Calculated properties

## TiCuAg (P63/mmc, no. 194)
MS1 results
formation enthalpy: -0.05 eV per atom

## ordered HgSe0.75Te0.25 (R3m, no. 160), (11-20) biaxial strain, ε = -1.2%
PET-MAD-S 1.6 (machine-learned potential) results
strain energy: 1.748 meV atom⁻¹
average in-plane stress (σxx + σyy)/2 (tensile > 0): -0.773 GPa

## Ga2Sc2AlN5 (R3m), at 12 GPa
evGW0@r2SCAN results
theoretical lowest direct bandgap: 2.744 eV

## In2Al2NP3 (Pmm2, no. 25), ε_[010] = +3%, uniaxial
r2SCAN results
strain energy: 7.259 meV atom⁻¹
applied uniaxial stress (σ > 0 for tension): 3.820 GPa

## ordered Cd0.8Hg0.2S0.2Te0.8 (R3m, no. 160)
ωB97X results
remark: doubtful: the k-mesh, or the interpolation on it, may be too coarse
theoretical Eg: 6.49 eV

## Mg3Al2Se6 (R3)
r2SCAN results
formation enthalpy: -1.24 eV per atom

## HgMg2SSe2 (P3m1, no. 156)
PBEsol results
Debye temperature ΘD from the average sound velocity: 203.5 K

## MnCuZn6 (P4/mmm, no. 123)
PBEsol results
remark: doubtful: it relaxed to a cell whose proportions differ from the given one's by over 8%
frequency of the lowest Γ-point optical mode (negative values denote imaginary frequencies): 114.0 cm⁻¹

## CoCuTi2 (Imm2, no. 44), in the unit cell of CoCuAl2
HSE06 results
remark: without LO-TO splitting
maximum zone-center phonon frequency (no LO-TO splitting): 365 cm⁻¹

## CdSiN2 (I-42d, no. 122), (001) biaxial strain, ε = -1.5%
vdW-DF2 results
atomic volume: 12.5 Å3/atom

## Heusler TaNi2Al, (001) biaxial strain, ε = -0.5%
PBEsol results
N(E) within ~0.2 eV of EF: 0.580 states/eV per atom
average vF: 3.606 10⁵ m/s
strain energy: 0.240 meV atom⁻¹
average in-plane stress (σxx + σyy)/2 (tensile > 0): -0.674 GPa

## WFe3Si2 (P4/mmm, no. 123), ε_[100] = -0.75%, uniaxial
PBEsol results
atomic volume: 11.0 Å3/atom

## SSe2 (P41212)
r2SCAN results
atomic volume: 26.7 Å3/atom

## Ag2PtCuAl2 (C2, no. 5), in the unit cell of Ir2PtCuAl2
HSE06 results
theoretical Eg: 0.00 eV

## TlCu3Se2 (C2/m, no. 12)
HISS results
theoretical Eg: 1.18 eV

## MgNb2S6 (C2/m, no. 12), in the unit cell of MgV2S6
HSE06 results
theoretical lowest direct bandgap: 2.121 eV